DFT results

Formula; Case; Theory; Remark; Result
hydroxylated α-Al2O3(0001), with 15.3 bridging OH per nm²; "reaction O-Al(OMe)2* + H2O → O-Al(OH)(OMe)* + MeOH (co-reactant's ligand exchange; following O-H* + Al(OMe)3 → O-Al(OMe)2* + MeOH; the grafted Al is bonded to one O and two OH of the surface), in-plane supercell area of 1.37 nm²"; HSE06-D3(BJ)//r²SCAN+rVV10; -; position of the reacted slab's lowest empty electronic state relative to E_vac after release of any product gas -0.86 eV
siloxane-terminated α-quartz SiO2(0001), bare; "etch step (*O)SiF3 + HCl(g) → *OH + SiClF3(g) (HCl breaking the last Si-O back bond; once the site has reacted with 3 HF), simulation cell of 1.44 nm²"; r²SCAN+rVV10; one edge is a state of the slab's back; bottom of the slab's unoccupied states relative to vacuum at the end of the step, with any evolved gas removed -2.16 eV
H/Si(100)-(2×1) with H-Si-Si-H dimers; etch step (*Si)2(*SiH)Si• + C2F6(g) → (*Si)2(*SiH)SiF + CF3(CF2)(g) (the dangling bond taking F from C2F6), simulation cell of 1.18 nm²; r²SCAN+rVV10; its k-points omit Γ, so the gap may be too wide; bottom of the slab's unoccupied states relative to vacuum at the end of the step, with any evolved gas removed -3.79 eV
β-Si3N4(0001) with 6.0 NH2 and 6.0 NH per nm²; reaction N-H* + B(OiPr)3 → N-B(OiPr)2* + iPrOH (first ligand exchange), 1.50 nm² cell; HSE06-D3(BJ)//r²SCAN+rVV10; -; position of the reacted slab's lowest empty electronic state relative to E_vac after release of any product gas -0.76 eV